DFT results

* Cs3LiF4 in Pm-3m: PET-OMAD-S (machine-learned potential) (remark: doubtful: the cell and its end members may not have kept one structure) energy of mixing ΔE_mix (reference states: LiF and CsF, both in space group Fm-3m) 270.4 meV/atom